Computed values

compound  case  functional  remark  result
Ge(110), with one H on each top Ge atom  etch step F2(g) → F (on a further Ge) + F (on a further H), with the surface's Ge-Ge and Ge-H parted, which frees HF, with the surface's Ge-Ge formed (the first reaction of F2 near the Ge-Ge back bond of (*Ge)(*GeH)GeF2; once the site has reacted with 1 HF), 1.36 nm² cell  transition-state theory on HSE06-D3(BJ)//r2SCAN+rVV10  r2SCAN+rVV10 missed its lab check on barriers; another bond may react more easily; its electronic state is in doubt; the saddle may be that of another motion  log10 of the reaction rate per free site in s⁻¹ from the gas phase at 1 Torr and 25 °C 4.3; log10 of the reaction rate per free site in s⁻¹ from the gas phase at 1 Torr and 250 °C 4.2; log10 of the reaction rate per free site in s⁻¹ from the gas phase at 1 Torr and 600 °C 4.3
low-cristobalite SiO2(101) carrying 4.9 single silanol (≡Si–OH) sites per nm²  etch step (*NH)Si(CH3)3 + H2O(g) → *NH2 + Si(CH3)3(OH)(g) (H2O breaking the last Si-N back bond), cell area 1.63 nm²  transition-state theory on rev-vdW-DF2//r2SCAN+rVV10  r2SCAN+rVV10 missed its lab check on barriers; a lower path may exist  log10 of the reaction rate per free site in s⁻¹ from the gas phase at 1 Torr and 25 °C -9.6; log10 of the reaction rate per free site in s⁻¹ from the gas phase at 1 Torr and 250 °C -5.2; log10 of the reaction rate per free site in s⁻¹ from the gas phase at 1 Torr and 600 °C -2.8; log₁₀ of the surface reaction rate constant k (s⁻¹) from the adsorbed state at 25 °C -9.3; log₁₀ of the surface reaction rate constant k (s⁻¹) from the adsorbed state at 250 °C -0.6; log₁₀ of the surface reaction rate constant k (s⁻¹) from the adsorbed state at 600 °C 4.0
clean AlN(10-10)  reaction GeH4(g) → GeH3* + H* (dissociative adsorption; GeH3 goes to the N atom and H to the Al atom) at two bonded surface atoms (bare Al and bare N), 1.23 nm² cell  transition-state theory on RPBE//r2SCAN+rVV10  r2SCAN+rVV10 missed its lab check on barriers  log10 of the reaction rate per free site in s⁻¹ from the gas at 1 Torr and 1100 °C 1.3; log10 of the reaction rate per free site in s⁻¹ from the gas at 1 Torr and 1350 °C 1.6; log10 of the reaction rate per free site in s⁻¹ from the gas at 1 Torr and 1600 °C 1.9
bare In0.5Ga0.5As(110)  etch step NF3(g) → F (on 1 In) + NF2 (on 1 As) (NF3 breaking its N-F bond), 1.46 nm² cell  transition-state theory on r2SCAN+rVV10  not checked against measurements; the alloy is an ordered stand-in  log10 of the reaction rate per free site in s⁻¹ from the gas phase at 1 Torr and 25 °C 4.6; log10 of the reaction rate per free site in s⁻¹ from the gas phase at 1 Torr and 250 °C 3.8; log10 of the reaction rate per free site in s⁻¹ from the gas phase at 1 Torr and 600 °C 3.5; log₁₀ of the surface reaction rate constant k (s⁻¹) from the adsorbed state at 25 °C 11.4; log₁₀ of the surface reaction rate constant k (s⁻¹) from the adsorbed state at 250 °C 11.8; log₁₀ of the surface reaction rate constant k (s⁻¹) from the adsorbed state at 600 °C 12.0
H-covered diamond(111) at 1 monolayer (H : top C = 1:1)  etch step (*C)3CH + HF(g) → (*C)3CF + H2(g) (HF replacing H), cell area 0.88 nm²  transition-state theory on r2SCAN+rVV10  this method missed its lab check on barriers  log10 of the reaction rate per free site in s⁻¹ from the gas phase at 1 Torr and 25 °C -49.4; log10 of the reaction rate per free site in s⁻¹ from the gas phase at 1 Torr and 250 °C -26.5; log10 of the reaction rate per free site in s⁻¹ from the gas phase at 1 Torr and 600 °C -14.0; log₁₀ of the surface reaction rate constant k (s⁻¹) from the adsorbed state at 25 °C -43.4
Si0.5Ge0.5(100)(2×1) with two H per dimer (one on each atom)  etch step (*Ge)(*Si)GeF2 + HF(g) → (*Si)GeF3 + *GeH (HF breaking the Ge-Ge back bond; once the site has reacted with 1 HF), reacting Ge with initial Ge–F 1.75, 1.77 Å, Ge–Si 2.39 Å and Ge–Ge 2.43 Å, 2.43 Å bond cleaved, 1.22 nm² supercell  transition-state theory on HSE06-D3(BJ)//r2SCAN+rVV10 with a ωB97M-V cluster correction  r2SCAN+rVV10 missed its lab check on barriers; one random arrangement of the alloy  log10 of the reaction rate per free site in s⁻¹ from the gas phase at 1 Torr and 25 °C -26.1; log10 of the reaction rate per free site in s⁻¹ from the gas phase at 1 Torr and 250 °C -13.7; log10 of the reaction rate per free site in s⁻¹ from the gas phase at 1 Torr and 600 °C -6.9; log₁₀ of the surface reaction rate constant k (s⁻¹) from the adsorbed state at 25 °C -22.7; log₁₀ of the surface reaction rate constant k (s⁻¹) from the adsorbed state at 250 °C -7.6; log₁₀ of the surface reaction rate constant k (s⁻¹) from the adsorbed state at 600 °C 0.4
adsorbate-free Si(001)-(2 × 1)  reaction B(CH3)3(g) → B(CH3)2* + CH3* (dissociative adsorption; the two halves go to the two atoms of one dimer) at whichever two nearby dimer atoms give the lowest path (bare Si and bare Si), cell area 2.36 nm²  transition-state theory on rev-vdW-DF2//r2SCAN+rVV10  r2SCAN+rVV10 missed its lab check on barriers  log10 of the reaction rate per free site (s⁻¹) from the gas phase at 1 Torr and 400 °C 2.7; log10 of the reaction rate per free site (s⁻¹) from the gas phase at 1 Torr and 600 °C 2.1; log10 of the reaction rate per free site (s⁻¹) from the gas phase at 1 Torr and 800 °C 1.8; log10 of the reaction rate per free site (s⁻¹) from the gas phase at 1 Torr and 1000 °C 1.6; log10 k for the surface reaction of the adsorbed reactant (k in s⁻¹, 400 °C) 10.2; log10 k for the surface reaction of the adsorbed reactant (k in s⁻¹, 600 °C) 10.6
clean GaN(11-20)  reaction AsH3(g) → AsH2* + H* (dissociative adsorption; AsH2 goes to the Ga atom and H to the N atom) at two bonded surface atoms (bare Ga and bare N), 1.14 nm² cell  transition-state theory on r2SCAN+rVV10  this method missed its lab check on barriers; a higher saddle may lie on the way  log10 of the reaction rate per free site (s⁻¹) from the gas phase at 1 Torr and 700 °C 1.6; log10 of the reaction rate per free site (s⁻¹) from the gas phase at 1 Torr and 900 °C 1.9; log10 of the reaction rate per free site (s⁻¹) from the gas phase at 1 Torr and 1100 °C 2.2; log10 k for the surface reaction of the adsorbed reactant (k in s⁻¹, 700 °C) 7.8; log10 k for the surface reaction of the adsorbed reactant (k in s⁻¹, 900 °C) 8.7; log10 k for the surface reaction of the adsorbed reactant (k in s⁻¹, 1100 °C) 9.3
β-Si3N4(0001) at 6.0 Si-H/nm² plus 6.0 NH/nm²  etch step (*N)2(*NH)SiH + HF(g) → (*N)(*NH)SiHF + *NH (HF breaking the Si-N back bond (to *N)), cell area 1.50 nm²  transition-state theory on rev-vdW-DF2//r2SCAN+rVV10  r2SCAN+rVV10 missed its lab check on barriers  log10 of the reaction rate per free site in s⁻¹ from the gas phase at 1 Torr and 25 °C -6.6; log10 of the reaction rate per free site in s⁻¹ from the gas phase at 1 Torr and 250 °C -2.9; log10 of the reaction rate per free site in s⁻¹ from the gas phase at 1 Torr and 600 °C -0.9; log₁₀ of the surface reaction rate constant k (s⁻¹) from the adsorbed state at 25 °C -4.0; log₁₀ of the surface reaction rate constant k (s⁻¹) from the adsorbed state at 250 °C 2.8; log₁₀ of the surface reaction rate constant k (s⁻¹) from the adsorbed state at 600 °C 6.3
clean Y2O3(111) surface of the bixbyite phase  ligand transfer O* + SO2Cl2 → O-SO2Cl* + Cl*, which hands Cl to a top Y atom (originally bonded to 5 O), 1.94 nm² supercell  transition-state theory on RPBE//r2SCAN+rVV10  not checked against measurements; a barrierless path may exist; a higher saddle may lie on the way; the saddle covers only a later part of the step  log10 of the reaction rate per free site (s⁻¹) from the gas at 1 Torr and 350 °C -4.1
otherwise clean InAs(001)-β2(2×4)  reaction H2(g) + CH3* → H* + CH4(g) (exchange with a surface group; the molecule's H atom bonds to the surface group's C atom, and the rest of the molecule stays on the surface) at a surface In atom at the trench's edge, a neighbouring As bears H, 2.96 nm² cell  transition-state theory on r2SCAN+rVV10  not checked against measurements  log10 of the reaction rate per free site in s⁻¹ from the gas at 1 Torr and 400 °C -6.5; log10 of the reaction rate per free site in s⁻¹ from the gas at 1 Torr and 550 °C -4.8; log10 of the reaction rate per free site in s⁻¹ from the gas at 1 Torr and 700 °C -3.6
unmodified (001) face of monoclinic-phase WO3  etch step CHF3(g) → CHF2 (on 1 O) + F (on 1 W) (CHF3 breaking its C-F bond), 1.08 nm² supercell  transition-state theory on HSE06-D3(BJ)//r2SCAN+rVV10  not checked against measurements; a lower path may exist  log10 of the reaction rate per free site (s⁻¹) from the gas at 1 Torr and 25 °C -28.1; log10 of the reaction rate per free site (s⁻¹) from the gas at 1 Torr and 250 °C -15.5; log10 of the reaction rate per free site (s⁻¹) from the gas at 1 Torr and 600 °C -8.7; log10 k (k in s⁻¹) at 25 °C, starting from the adsorbed state -22.7; log10 k (k in s⁻¹) at 250 °C, starting from the adsorbed state -7.9; log10 k (k in s⁻¹) at 600 °C, starting from the adsorbed state 0.0